When LaIr2B2 in Fddd (spin-orbit: if heavy) is calculated with the bands' velocities (r2SCAN, with PBEsol's spin-orbit correction), the unscreened plasma frequency (r2SCAN, spin-orbit corrected where applicable) is 3.34 eV.
We ran the bands' velocities (r2SCAN, with PBEsol's spin-orbit correction) on HfCuSn in P6_3mc and found that its unscreened plasma frequency (r2SCAN, spin-orbit corrected where applicable) is 3.02 eV.
When HfTiCN in R3m is calculated with the bands' velocities (r2SCAN, with PBEsol's spin-orbit correction), the unscreened plasma frequency (r2SCAN, spin-orbit corrected where applicable) is 6.16 eV.
When Sc2Hf3N4 in P-3m1 is calculated with the bands' velocities (r2SCAN, with PBEsol's spin-orbit correction), the unscreened plasma frequency (r2SCAN, spin-orbit corrected where applicable) is 3.02 eV.
We ran the bands' velocities (r2SCAN, with PBEsol's spin-orbit correction) on CaAuIn2 in Cmcm and found that its unscreened plasma frequency (r2SCAN, spin-orbit corrected where applicable) is 4.34 eV.
We ran the bands' velocities (r2SCAN, with PBEsol's spin-orbit correction) on platinum sesquisulfide in R-3m and found that its unscreened plasma frequency (r2SCAN, spin-orbit corrected where applicable) is 2.54 eV.
We ran the bands' velocities (r2SCAN, with PBEsol's spin-orbit correction) on ScHfMo4 in F-43m (spin-orbit: if heavy) and found that its unscreened plasma frequency (r2SCAN, spin-orbit corrected where applicable) is 5.04 eV.
We ran the bands' velocities (r2SCAN, with PBEsol's spin-orbit correction) on HfZr3N4 in P-3m1 (spin-orbit: if heavy) and found that its unscreened plasma frequency (r2SCAN, spin-orbit corrected where applicable) is 2.03 eV.